Calculated properties

According to DFT-PBE, a sulfur-on-carbon substitution in CN4Ta2W3 [P-6m2] (1-in-4 replacement) (remark: doubtful: it includes the strain energy of another functional's geometry) has a substitution energy of 0.86 eV. According to PET-OMat-S (machine-learned potential), a titanium-on-niobium substitution in C3HfNbTa [P3m1] (1-in-4 replacement) has a substitution energy of -0.76 eV.